Calculated properties

[GGA-PBEsol] Fe3MoAl2 in P3m1: energy of mixing from Fe2Al and Mo2Al in the P-3m1 structure = 74.92 meV/atom, Poisson's ratio (Hill average) = 0.328, longitudinal speed of sound in a polycrystal = 6.235 km/s, transverse speed of sound in a polycrystal = 3.157 km/s, elastic Debye temperature = 454.1 K